Calculated properties

Q: What does HSE06+rVV10 on r2SCAN+rVV10 geometries give for one Y atom on free-standing pristine monolayer 1T-PtS2 (remark: the same calculation in r2SCAN+rVV10 missed its lab check; at its deepest site the atom has taken the place of one Pt, which it pushed off)?
A: The depth of the deepest binding site below the free-atom energy (positive if bound) is 6.25 eV.

Task: estimate the r2SCAN+rVV10 result for an unsupported 6-cation-layer ZrO<sub>2</sub> (001) slab cleaved from the monoclinic P21/c phase (2×1 cell, bare, 2 Al on Zr sites and 1 O vacancy per 54 Å² cell, dopants in the outermost cation layer) (remark: not checked against measurements).
Answer: solution energy relative to corundum and monoclinic ZrO<sub>2</sub> 0.280 eV per Al and doping-induced shift of the dopant-side vacuum level relative to the far-side vacuum level 0.03 eV

Task: estimate the r2SCAN+rVV10 result for the band of the symmetric C-H stretch of CH2 bonded to two C (2 modes per cell) at the reacting site after the step O-H* + SiMe3(NC4H8) → O-SiMe2(NC4H8)* + CH4 on amorphous SiO<sub>2</sub> slab bearing 4.1 OH per square nanometer of surface (in-plane cell area of 1.5 nm²) (remark: not checked against measurements; one small patch, and a learned potential made the glass; the product may have lower forms).
Answer: infrared band strength per cell for out-of-plane polarisation 4.4 km/mol

Task: estimate the harmonic transition-state theory on r2SCAN+rVV10//rev-vdW-DF2 result for the N<sub>2</sub>H<sub>4</sub>* → NH<sub>2</sub>NH* + H* step on an Ru(10-15) slab with 2.4 Me-amd per nm² already adsorbed (1.69 nm² cell, Me-amd: N,N'-dimethylacetamidinate) (remark: the same calculation in rev-vdW-DF2 missed its lab check on clean surfaces' barriers; the barrier may be too high, as the path starts above the reactants' lowest state; any barrier to entering the layer is left out).
Answer: log10 γ (reaction probability per gas-phase collision with the surface, no blocking by the layer, 300 °C) 0.0

Q: What does HSE06 give for N on O's site with added H near the interface of amorphous Al2O3 on amorphous InGaZnO4 (2.7 Å into the amorphous InGaZnO4 from interface 2) (remark: one site in one model; the defect moves or rebonds away from this site; an unsure charge correction; the passivant doesn't stay bonded at the defect; a nearby site is lower; a lower state of another sort isn't counted; includes a wider rearrangement of the stack; not checked against measurements)?
A: The DFT reaction energy of passivation against H<sub>2</sub> molecules, E<sub>F</sub> at mid-gap in amorphous InGaZnO<sub>4</sub> (negative values exothermic) is -1.35 eV.

Q: What does HSE06 on r2SCAN+rVV10 geometries give for a bilayer of SnSSe (S-Sn-Se from the bottom) on ZrSe2 in AbC BcA stacking (sites lettered from the bottom, anions in capitals, strained to a common lattice) (remark: not checked against measurements)?
A: The calculated E<sub>gap</sub> is 0.9 eV.

Q: What does r2SCAN+rVV10 give for the etch step CH3Cl(g) → CH3 (on 1 P) + Cl (on 1 Ga) (CH3Cl breaking its C-Cl bond) on clean GaP(110) surface (surface area of 1.25 nm² per cell) (remark: not checked against measurements)?
A: The ΔE<sub>ads</sub> before reaction (negative if bound) is -0.59 eV and the energy change from the separated reactants to the product is -1.85 eV.

Q: What does rev-vdW-DF2 give for an ordered monolayer of the thiol C12H26S (R-SH → RS* + ½ H2, R = dodecyl) on pristine Al(111) (3.63 molecules per square nanometre, with 1 in the computational cell) (remark: this kind of calculation missed its lab check)?
A: The film thickness from the topmost atom of the uncoated substrate to the topmost atom of the monolayer, ignoring hydrogen is 12.3 Å.